Calculated properties

- CsKV<sub>2</sub>Cl<sub>8</sub> in R-3, rhombohedral: r2SCAN+U+rVV10 E<sub>form</sub> -1.72 eV per atom
- NaMn2CrCl8 in P2/m: r2SCAN+U net magnetic moment μ 1.08 μ_B/atom
- Ca<sub>5</sub>PtAu<sub>2</sub> in Pbam, orthorhombic: DFT-r2SCAN intensity reflection coefficient at 450 nm 62 %, intensity reflection coefficient at 550 nm 66 %, intensity reflection coefficient at 633 nm 66 %, intensity reflection coefficient at 650 nm 66 %
- Nb<sub>2</sub>V<sub>3</sub>Mo<sub>6</sub> in C2/m, monoclinic: DFT-r2SCAN ρλ figure of merit along the worst transport axis 12.2 ×10⁻¹⁶ Ω m²